Computed values

## Pca2_1 HfO2 (101) slab in vacuum (8 cation layers), c as polar axis, positive polar surface decorated with F⁻ and negative one with H⁺, areal density 1 per 36 Å² each
r2SCAN on r2SCAN+rVV10 geometries results
remark: not checked against measurements
γ_surf (mean of both faces, relative to the crystal and free HF at 0 K): 1.2 J m-2
relative energy (references: bulk monoclinic P21/c and free HF, 0 K): 410.9 meV per cation
parent bulk phase energy with the monoclinic (P21/c) bulk set to zero: 61.7 meV per cation
HF adsorption energy per pair of charges placed on the faces, relative to the clean slab (negative if exothermic): -3.946 eV

## gas-phase ion-pair formation e⁻ + InMe2(NCO) → InMe(NCO)⁺ + CH3⁻ + e⁻
PBE0-D3(BJ)//ωB97X-D3(BJ) results
remark: not checked against measurements
thermochemical threshold at 0 K: 9.60 eV

## gas-phase dissociation Cu(acac)(NCMe)⁺ → Cu(acac)⁺ + MeCN, NCMe: acetonitrile, acac: acetylacetonato
ωB97M-V//ωB97X-D3(BJ) results
remark: not checked against measurements; the double hybrid and the other functionals disagree
energy of dissociation at 0 K: 2.31 eV

## gaseous Al(dmae), name: (2-dimethylaminoethoxo)aluminium
ωB97X-D3(BJ) results
d(Al–O): 1.758 angstrom
d(Al–N): 2.286 angstrom
∠N–Al–O: 81 deg

## hydroxylated α-Al2O3(0001), with 15.3 bridging OH per nm², Zn atom (in C2H5Zn; bonded to C, and to 3 O of the surface) of the adsorbed product of the step O-H* + ZnEt2 → O-ZnEt* + C2H6, coverage 0.73 per nm²
PBEsol ΔSCF on r2SCAN+rVV10 geometries results
remark: not checked against measurements; the product may have lower forms
core-level Zn 2p3/2 binding-energy shift (relative to Zn bonded to 2 C in gaseous ZnEt2): -2.81 eV

## gas-phase dissociative electron attachment e⁻ + HNEt2 → NHEt + C2H5⁻, parent molecule: diethylamine
PBE0-D3(BJ)//ωB97X-D3(BJ) results
remark: not checked against measurements
thermochemical threshold at 0 K: 3.70 eV

## gaseous ZrH3Cl, name: chlorotrihydridozirconium
binary-encounter-Bethe (BEB) theory on Hartree-Fock orbitals with an ωB97M-V threshold results
remark: not checked against measurements; Hartree-Fock's electronic state may differ from DFT's
total ionization cross section at an incident electron energy of 12 eV: 0.228 Å²
total ionization cross section at an incident electron energy of 15 eV: 1.61 Å²
total ionization cross section at an incident electron energy of 20 eV: 4.11 Å²
total ionization cross section at an incident electron energy of 30 eV: 6.93 Å²
total ionization cross section at an incident electron energy of 50 eV: 8.77 Å²
total ionization cross section at an incident electron energy of 70 eV: 8.99 Å²

## PtAl2 (Fm-3m), (111) surface, outer planes as cut: Al/Al/Pt/Al at depths of 0.0/1.7/2.6/3.4 Å
r2SCAN+rVV10//rev-vdW-DF2 results
remark: not checked against measurements
γ_surf (at mid-range chemical potentials): 2.3 J m-2